orthorhombic BeSiP$_2$ (100) surface (No. 29) by r²SCAN => surface energy 1.36 J/m2
Au2SnS2 (P21/c) by r²SCAN => magnetic moment per atom 0.00 Bohr magnetons per atom
K3Ga3Sn12Ge8 (Pm-3n) by r²SCAN => theoretical bandgap 1.13 eV
tetragonal Ga$_2$BeO$_4$ (101) surface (No. 122) by r²SCAN => ionisation energy 6.62 eV
orthorhombic BiCu$_2$Cs$_4$P (No. 38) by HSE => theoretical bandgap 1.58 eV
CaPtO3 (Cmcm), (011) surface by r²SCAN => surface energy 1.58 J/m2
tetragonal CdAg$_2$GeSe$_4$ (No. 82), temperature: 300 by Boltzmann equation in PET-MAD, on a structure that the potential relaxed and DFT didn't => coherence fraction κ$_C$/κ$_L$ at 300 K (MLIP, BTE) 26.10 %, four-phonon scattering fraction for heat-carrying phonons at 300 K (BTE, MLIP) 27.7 %, MFP below which phonons contribute 50% of κ$_{lat}$ at 300 K (ML potential, BTE) 11.2 nm, 300 K lattice thermal conductivity (LTC) along a from the Peierls–Boltzmann equation using a machine-learned potential 0.51 W/m·K, BTE-calculated LTC along the b axis at 300 K using a machine-learning force field (MLFF) 0.51 W/m·K, c-axis lattice thermal conductivity at 300 K from the Boltzmann transport equation with a machine-learned potential 0.46 W/m·K
orthorhombic Au$_4$Ag$_3$Pd$_5$ (No. 25) by the Boltzmann equation for a metal (on r²SCAN's electron-phonon coupling, with PBEsol's spin-orbit correction) => r2SCAN electron mean free path at 300 K, including any spin-orbit correction 55.2 nm, phonon-limited electrical resistivity at 300 K (r2SCAN, including any spin-orbit correction) 3.92 μΩ·cm, r2SCAN resistivity of a square wire of width 8 nm at 300 K, including any spin-orbit correction 28.3 μΩ·cm, electron mean free time in the Drude model at 300 K 68.0 fs, maximum-to-minimum directional resistivity ratio from r2SCAN with any spin-orbit coupling correction 1.63, electrical resistivity due to phonon scattering at 300 K in the direction of highest conductivity (r²SCAN plus any spin-orbit coupling correction) 3.06 μΩ·cm
monoclinic UDy$_6$O$_{12}$ (No. 14) by r²SCAN => mean atomic volume 14.0 Å^3/atom
orthorhombic Al$_2$SiO$_5$ (No. 58) by r²SCAN => energy release (−ΔE) for reaction with water ice 0.27 eV per molecule, first-step gravimetric water uptake from ice, relative to the starting solid 11.1 %
tetragonal BiSr$_6$S$_2$ClF$_{10}$ (No. 107) by HSE06 with spin-orbit coupling => E$_g$^dir − E$_g$ (HSE06+SOC) 0.01 eV
tetragonal GaOs$_2$Ge$_2$ (No. 116) by r²SCAN => mean atomic volume 15.6 Å^3/atom
Li2PdH4 (Cmce) by r²SCAN => formation energy -0.33 eV atom⁻¹
monoclinic ZnTeO$_4$ (No. 13) by HSE => theoretical lowest direct bandgap 3.03 eV
Sr4Dy2NiAl2O11 (C2/m) by fully quasi-harmonic phonons in HSE06 (with r²SCAN's k-mesh correction) => directionally averaged coefficient of linear thermal expansion at 300 K from HSE06 within the full quasiharmonic approximation 11.7 ppm/K
monoclinic TaS$_3$ (No. 11) by r²SCAN+rVV10 => formation energy -0.92 eV atom⁻¹